Calculated properties

HF on non-crystalline SiO<sub>2</sub> with 2.1 O–SiMe3 and 2.1 OH per nm², intact molecule, surface coverage 0.69 nm^-2
functional: rev-vdW-DF2//r²SCAN+rVV10
remark: not checked against measurements; distant slab atoms move, so it may depend on the cell's size; one small patch, and a learned potential made the glass; the surface is metastable, as it has a lower form
ΔE<sub>ads</sub> (negative means binding): -0.52 eV